Calculated properties

α-Al2O3 (R-3c), La on Al's site next to Mg on Al's site, charge 0, spin 1/2, about C1 symmetry, nucleus: Mg with 6 O at 1.89 to 2.27 Å, part of the defect, 2.27 Å from the atom with the most spin; r2SCAN on HSE06 geometries; ∫(ρ↑ − ρ↓) dV over the atom's Voronoi cell -0.003 electrons
non-crystalline In-Zn oxide of metal composition In:Zn = 1:5, In atom (bonded to 5 O at 2.09 to 2.22 Å), defect-free, melt-quenched sample 3; r²SCAN (remark: such values missed their lab check, which had only other elements; a learned potential made the glass); ¹¹⁵In quadrupolar coupling constant C_Q 148 MHz; EFG asymmetry parameter η 0.42
uncovered (111) face of In2O3 in its bixbyite form, surface In atom (bonded to 5 O, and to O of the adsorbate; 1.1 Å below the adsorbate-free surface's top heavy atom) beside intact adsorbed MoO2Cl2, surface concentration Γ = 0.56 nm⁻²; r2SCAN+rVV10 (remark: at best metastable, as a reacted form is lower); length of the shortest indium–oxygen bond 2.10 Å; maximum In–O bond length 2.25 Å; length of the In-O bond to the adsorbed species 2.31 Å
gaseous NbF5(thf), name: pentafluoro(tetrahydrofuran)niobium; binary-encounter-Bethe (BEB) theory on G0W0 levels//ωB97X-D3(BJ) (remark: not checked against measurements); maximum total ionisation cross section by electron impact 21.4 Å²; electron energy at which the ionization cross section peaks 97 eV
(-111) surface of monoclinic ZrO2, hydroxylated with 4.5 bridging OH per nm², reaction O-H* + Zr(OtBu)4 → O-Zr(OtBu)3* + tBuOH (first ligand exchange), simulation box cross-sectional area: 1.33 nm2; HSE06-D3(BJ)//r2SCAN+rVV10 (remark: r2SCAN+rVV10 missed its lab check on barriers); transition-state energy above the adsorbed reactants 0.80 eV; TS energy relative to isolated reactants -2.25 eV; activation barrier for the reverse reaction, starting from the adsorbed products 0.01 eV
ZB AlN containing 25% magnesium and 12.5% vanadium (cation basis), zero external stress, random alloy modelled by one Al30Mg12V6N48 SQS; r²SCAN (remark: not checked against measurements); cell length a 4.462 Å
adsorbate-free (100) surface of Si0.5Ge0.5 with p(2×2)-ordered tilted dimers, Zr atom (bonded to 4 Cl, and to 2 Ge of the surface) of intact adsorbed ZrCl4, surface concentration Γ = 0.82 nm⁻²; r2SCAN ΔSCF on r2SCAN+rVV10 geometries (remark: not checked against measurements; one random arrangement of the alloy; less sure, as electrons probably drifted into a level that the hole pulls down; less sure for a transition metal in a compound); Zr 3d5/2 binding energy shift relative to Zr bonded to 4 Cl in gas-phase ZrCl4 -2.73 eV; Zr 3d5/2 final-state shift (screening part only) vs. Zr bonded to 4 Cl in ZrCl4(g) -2.88 eV
InAl3P4 (P-43m), Ca incorporated on the In sublattice (Ca_In), alloy with an ordered atomic arrangement; DD-RSH-CAM (remark: not converged with the cell's size; a lower state may be missing; this method missed its lab check on levels); PL FWHM (300 K, electron capture, initial charge 0) 0.30 eV